DFT results

formula  symmetry  case  theory  result
rhombohedral AuCrO₂  R3̄m, rhombohedral  on the lattice of AgCrO2  SevenNet-l3i5 (machine-learned potential)  lowest optical phonon at the zone centre (negative if imaginary) 102.9 cm⁻¹
1T-HfSe2  P-3m1  -3% biaxial strain in the (0001) plane, other dimensions held  PBE+D3(BJ)  lowest optical phonon at the zone centre (negative if imaginary) 113.3 cm⁻¹
tetragonal ScTaO₄  P4̄m2, tetragonal  -  DFT (PBEsol)  lowest optical phonon at the zone centre (negative if imaginary) -125.0 cm⁻¹; mean electronic relative permittivity 6.126; long-wavelength refractive index (mean over directions) 2.475; birefringence (extraordinary less ordinary index) -0.283
tetragonal AlBP₂  P4̄m2, tetragonal  -  DFT (PBEsol)  lowest optical phonon at the zone centre (negative if imaginary) 180.2 cm⁻¹